Simulation summary

1. bare α-quartz SiO2(0001), closed by siloxane bridges, Al atom (bonded to 3 Cl, and to O of the surface) of intact adsorbed AlCl3, coverage 0.70 per nm²: r2SCAN+rVV10 shortest Al-Cl bond distance 2.09 Å, longest Al-Cl bond distance 2.10 Å, Al–O bond length to the surface 2.06 Å, Δz above the uppermost heavy atom of the adsorbate-free surface 2.2 Å